Computed values

Pb₃Hf₂TiO₉ (lead hafnium titanium oxide) in No. 123, at 12 GPa by MS2 → calculated minimum direct energy gap 1.928 eV
Li₂PTaO₆ in No. 146 by DFT-PBEsol → calculated minimum direct energy gap 3.476 eV
Pb₆S₃SeTe₂ in No. 12 by DFT (LDA) → calculated minimum direct energy gap 0.239 eV
AlB₂P₃ in No. 63 by DFT (r2SCAN) → calculated minimum direct energy gap 0.983 eV
2H-WSe2 in P63/mmc, -3.6% biaxial strain in the (0001) plane, other dimensions held by PBE+D3(BJ) → calculated minimum direct energy gap 1.512 eV; vs experiment: unstrained WSe2 (2H, P63/mmc): smallest direct gap = 1.71 eV (77 K, A exciton transition energy, exciton binding not added)
yttrium orthoaluminate in No. 155, -1% uniaxial strain along [0001] by SCAN → calculated minimum direct energy gap 4.812 eV
ordered Sn₀.₂₅Si₀.₇₅O₂ in No. 65, -1.6% uniaxial strain along [001] by DFT (LDA) → calculated minimum direct energy gap 3.851 eV
ordered CuIn₀.₅Al₀.₅O₂ in No. 10 by r²SCAN+rVV10 → calculated minimum direct energy gap 1.503 eV
ordered Hf₀.₂₅Zr₀.₇₅O₂ in No. 115, -1.5% biaxial strain in the (001) plane by BLYP → calculated minimum direct energy gap 4.231 eV
Ge3SiO8 in R-3, -1.2% biaxial strain in the (0001) plane by HSE06@PBE → calculated minimum direct energy gap 3.553 eV
cinnabar-type mercury selenide, +1% biaxial strain in the (0001) plane by GW (G₀W₀@PBE) → calculated minimum direct energy gap 1.175 eV; vs experiment: unstrained HgSe (F-43m): band gap = 0.0 eV (zero-gap material)
half-Heusler TiPtGe by PBE0 → calculated minimum direct energy gap 3.220 eV